Ga6P2AsSb3 (space group P1), neutral Ga vacancy (V_Ga) (site 3 of 6), 24-atom cell, from the pure elements | PET-MAD-S 1.6+D3(BJ) (machine-learned potential) | defect formation enthalpy ΔH_f: 2.7 eV
Rh6PtGa (space group C2/m), neutral Pt vacancy, 32-atom cell, from the pure elements | r2SCAN+D3(BJ)-ATM | defect formation enthalpy ΔH_f: 1.8 eV
SrAsH (space group P21/m), neutral Sr vacancy (V_Sr), 48-atom cell, from the pure elements | mBEEF (remark: doubtful: it includes the strain energy of another functional's geometry) | defect formation enthalpy ΔH_f: 5.1 eV
GeSiCSn (space group I212121), neutral antisite Ge on the Sn sublattice (Ge_Sn), 32-atom cell, from the pure elements | N12 | defect formation enthalpy ΔH_f: -0.3 eV
Ga7P4AsSb2 (space group Cm), neutral Ga vacancy (site 3 of 7), 28-atom cell, from the pure elements | r2SCAN+SOC (remark: doubtful: it includes the strain energy of another functional's geometry) | defect formation enthalpy ΔH_f: 3.3 eV
Na6OTe2 (space group P-3m1), neutral Te self-interstitial (Te_i), 27-atom cell, from the pure elements | MS2 (remark: doubtful: it includes the strain energy of another functional's geometry) | defect formation enthalpy ΔH_f: 1.0 eV
In8P6AsSb (space group Amm2), neutral antisite Sb on the In sublattice (Sb_In) (next to 1 As, 2 P and 1 Sb), 32-atom cell, from the pure elements | PBEsol | defect formation enthalpy ΔH_f: 1.8 eV
SrCoSeO6 (space group P312), neutral Li at an interstitial site (Li_i), 27-atom cell, from the pure elements | r2SCAN+rVV10 (remark: doubtful: the reference from which the result counts may be unsound) | defect formation enthalpy ΔH_f: -3.8 eV
yttrium nickel copper arsenide Y2Ni4CuAs3 (space group P-4m2), neutral antisite Ni on the As sublattice (Ni_As) (5-fold site), 30-atom cell, from the pure elements | PBEsol | defect formation enthalpy ΔH_f: 2.7 eV
tantalum niobium tungsten silicide Ta2NbWSi8 (space group P2/m), neutral antisite Nb on the Ta sublattice (Nb_Ta) (site 2 of 2), 24-atom cell, from the pure elements | PBEsol | defect formation enthalpy ΔH_f: -0.2 eV
AgCu8Se6 (space group R-3), neutral Cu vacancy (7-fold site), 30-atom cell, from the pure elements | HSE06 (remark: doubtful: it includes the strain energy of another functional's geometry) | defect formation enthalpy ΔH_f: 0.6 eV
hafnium molybdenum carbide Hf2Mo2C3 (space group P-1), neutral C vacancy (V_C) (next to 4 Hf and 2 Mo), 35-atom cell, from the pure elements | r2SCAN | defect formation enthalpy ΔH_f: 1.8 eV
La8Ge5As (space group I-4), neutral La vacancy (V_La) (site 1 of 2), 28-atom cell, from the pure elements | r2SCAN+SOC (remark: doubtful: it includes the strain energy of another functional's geometry) | defect formation enthalpy ΔH_f: 2.8 eV
Pd2ZnIn (space group Fm-3m), neutral Zn vacancy, 32-atom cell, from the pure elements | HSE06 (remark: doubtful: it includes the strain energy of another functional's geometry) | defect formation enthalpy ΔH_f: 1.5 eV
hafnium antimonide Hf5Sb3 (space group Fmmm), neutral Hf vacancy (V_Hf) (4-fold site), 32-atom cell, Hf-rich | HSE06 (remark: doubtful: it includes the strain energy of another functional's geometry) | defect formation enthalpy ΔH_f: 1.2 eV
Ti3SiO8 (space group Pm), neutral O vacancy (site 5 of 8), 24-atom cell, from the pure elements | r2SCAN (remark: doubtful: it includes the strain energy of another functional's geometry) | defect formation enthalpy ΔH_f: 5.6 eV